Pd3Sn2 (space group Ibam); r2SCAN; DOS at the Fermi level 0.41 per eV per atom
C₇H₄OBr₂ (space group P2₁/m); r2SCAN+rVV10; VB1–VB2 splitting 0.00 eV
PtRh₆W (space group C2/m); r2SCAN; mean atomic volume 14.1 Å³ per atom
SnFe₃Sc₂ (space group P6₃/mmc); r2SCAN; formation energy from the elements -0.27 eV atom⁻¹